Calculations on Zr₆ReZn₅ (Cmmm, #65) with DFT-r2SCAN yield a formation energy of -0.34 eV per atom.

Calculations on NaMnAlO₄ (Pmmn, #59) with DFT-r2SCAN yield a formation energy of -2.52 eV per atom.

Calculations on RhGaAl (F-43m, #216) with DFT-r2SCAN yield a formation energy of -0.60 eV per atom.

Calculations on PtHf₇V₈W₄O₄₈ (P1, #1) with DFT-r2SCAN yield a formation energy of -2.77 eV per atom.

Calculations on NaSr₂Y₂Ge₂O₈(AsO₄) (I4₁/acd, #142) with DFT-HSE06 yield a formation energy of -2.56 eV per atom.

Calculations on 3R-MoSe₂ (R3m, #160) with r2SCAN+rVV10 yield a formation energy of -0.75 eV per atom. Experiment gives MoSe2 (P63/mmc) a formation enthalpy of -234.4 kJ/mol, or -0.8098 eV/atom (298 K, fluorine combustion calorimetry).

Calculations on Ba₂Pb₄(OH)₂S₅ (C2, #5) with vdW-DF3-opt2 yield a formation energy of -1.24 eV per atom.

With DFT-r2SCAN, we obtain for InAl4 (P-3) a formation energy of 0.04 eV per atom.

With DFT-r2SCAN, we obtain for Sr2BiNiO6 (P21/c) a formation energy of -1.90 eV per atom.

With HSEsol, we obtain for ScTaN (P4/nmm, #129) a formation energy of -1.42 eV per atom.

Calculations on NiMn₂TiO₆ (R3, #146) with r2SCAN+U yield a formation energy of -2.17 eV per atom.

With r2SCAN+D4, we obtain for La₂O₂(CO₃) (C2/c, #15) a formation energy of -3.09 eV per atom.